{"formula": "CdMnS2", "sg": "Cm", "xc": "LDA", "mean electron effective mass [m_e]": 0.23}
{"formula": "Li2NbBiO6", "sg": "R-3, no. 148", "xc": "PBE", "mean electron effective mass [m_e]": 0.74}
{"formula": "InGa5N6", "sg": "R3, no. 146", "xc": "PBEsol", "mean electron effective mass [m_e]": 0.14}
{"formula": "CuGaS2", "sg": "P63/mmc, no. 194", "xc": "PBEsol", "mean electron effective mass [m_e]": 0.29, "measured": "CuGaS2 (I-42d): electron mass = 0.13 m_e (phase-shift-difference)"}
{"formula": "Hf2TiGeO8", "sg": "Cm, no. 8", "xc": "PBEsol+U", "remark": "doubtful", "mean electron effective mass [m_e]": 5.74}
{"formula": "In2GaAlSb4", "sg": "Pmm2, no. 25", "xc": "r²SCAN", "mean electron effective mass [m_e]": 0.03}
{"formula": "Pb4SeTe3", "sg": "R3m", "xc": "PBE", "mean electron effective mass [m_e]": 0.34}
{"formula": "CaIn2Se4", "sg": "I-42m", "xc": "PBE+D3(BJ)", "mean electron effective mass [m_e]": 0.18}
{"formula": "ordered Sn0.2Si0.8C", "sg": "I-4, no. 82", "xc": "PBEsol", "remark": "doubtful", "mean electron effective mass [m_e]": 0.31}
{"formula": "InB2AlN4", "sg": "P3m1, no. 156", "xc": "PBE", "mean electron effective mass [m_e]": 0.38}
{"formula": "Cs2KYF6", "sg": "Fm-3m", "xc": "PBEsol", "mean electron effective mass [m_e]": 0.46}
{"formula": "ordered MoSe0.75Te1.25", "sg": "Pm, no. 6", "case": "-3% biaxial strain in the (001) plane", "xc": "rev-vdW-DF2", "remark": "doubtful", "mean electron effective mass [m_e]": 0.44}
{"formula": "Mg3Y2Sb4", "sg": "P-43m, no. 215", "xc": "r²SCAN", "mean electron effective mass [m_e]": 0.42}
{"formula": "SrCd2F6", "sg": "P-3m1, no. 164", "xc": "revPBE+D3(BJ)", "mean electron effective mass [m_e]": 0.53}
{"formula": "Cs2SnGeBr3Cl3", "sg": "Pmmm, no. 47", "case": "+3% biaxial strain in the (001) plane, other dimensions held", "xc": "PBEsol", "remark": "doubtful: the gap is so narrow that the bands may be inverted", "mean electron effective mass [m_e]": 0.11}
{"formula": "Ba2ZrPbO6", "sg": "I4/m, no. 87", "xc": "PBEsol", "mean electron effective mass [m_e]": 0.37}
{"formula": "Sr2ZrSnO6", "sg": "P4/mmm", "xc": "PBE", "remark": "doubtful", "mean electron effective mass [m_e]": 0.36}
{"formula": "BaCaSn2O6", "sg": "P4/mmm, no. 123", "xc": "WC", "mean electron effective mass [m_e]": 0.14}
{"formula": "ScTlMo2O8", "sg": "P-3m1, no. 164", "case": "-2.4% uniaxial strain along [0001]", "xc": "LDA", "remark": "doubtful", "mean electron effective mass [m_e]": 1.28}
{"formula": "Pb3MgNb2O9", "sg": "P-3m1, no. 164", "xc": "revPBE", "mean electron effective mass [m_e]": 0.34}
{"formula": "ZrOS", "sg": "P213, no. 198", "case": "+2.25% biaxial strain in the (001) plane", "xc": "r²SCAN", "mean electron effective mass [m_e]": 1.01}
{"formula": "baddeleyite-type HfO2", "case": "-1% biaxial strain in the (001) plane", "xc": "PW91", "mean electron effective mass [m_e]": 1.48}
{"formula": "Zn4InGaO7", "sg": "P63/mmc, no. 194", "case": "-1.2% biaxial strain in the (0001) plane", "xc": "PBE", "mean electron effective mass [m_e]": 0.17}
{"formula": "Sc5AlN6", "sg": "C2/m", "xc": "r²SCAN", "remark": "doubtful", "mean electron effective mass [m_e]": 0.29}